an O vacancy near the interface of monoclinic HfO2(001) on amorphous SiO2, 0.2 Å into the monoclinic HfO2 from interface 1, at a site bonded to 2 Hf + 1 Si by HSE (remark: one site in one model; this method missed its lab check; includes rebonding) => ε_opt(-2→-1) above the m-HfO2 VBM 4.45 eV, Franck-Condon shift in the final state of the -2 → -1 charge transition 1.12 eV, 1D configuration coordinate offset ΔQ, charge states -1/-2 9.3 amu^½ Å